Simulation summary

r2SCAN+rVV10 gives an unsupported (111) nanosheet comprising 2 cationic layers of orthorhombic Pbcn-Hf0.5Zr0.5O2 (indexing cell: 4.9 × 5.7 × 5.2 Å, cation order: alternating Hf/Zr planes, adsorbates: none) (remark: not checked against measurements; the film left that phase as it relaxed, and what it became depends on the search) an excess normal force per unit width per face along the 7.18 Å cell edge (positive in tension) of 3.74 N/m, a half the slab's total excess 2D stress perpendicular to the 7.18 Å lattice vector (tensile positive) of 2.82 N/m and an absolute in-plane excess shear stress per surface parallel to the 7.18 Å cell edge of 2.22 N/m.